First-principles data

Q: What does harmonic transition-state theory on optB88-vdW//rev-vdW-DF2 give for the reaction Si2H6* → 2 SiH3* on Mo(110) precovered with 3.6 Br per nm² (1.12 nm² cell) (remark: the same calculation in rev-vdW-DF2 missed its lab check on clean surfaces' barriers; it may split as it lands; only an estimate, as no saddle converged; further bonds break past the saddle)?
A: The log₁₀ of the forward rate constant kf (s⁻¹) at 200 °C is 12.2, the log₁₀ of the forward rate constant kf (s⁻¹) at 300 °C is 12.1 and the log₁₀ of the forward rate constant kf (s⁻¹) at 400 °C is 12.1.

Q: What does harmonic transition-state theory on rev-vdW-DF2 give for the bond scission of adsorbed CH3C(O)NC that gives CH2C(O)NC* and H* on ruthenium (10-15) (remark: this method missed its lab check on barriers)?
A: The log₁₀ of the forward rate constant kf (s⁻¹) at 200 °C is 9.2, the log₁₀ of the forward rate constant kf (s⁻¹) at 300 °C is 9.7, the log₁₀ of the forward rate constant kf (s⁻¹) at 400 °C is 10.1 and the log10 of the site-normalized backward rate constant in s⁻¹ at unit coverages, 300 °C is 7.2.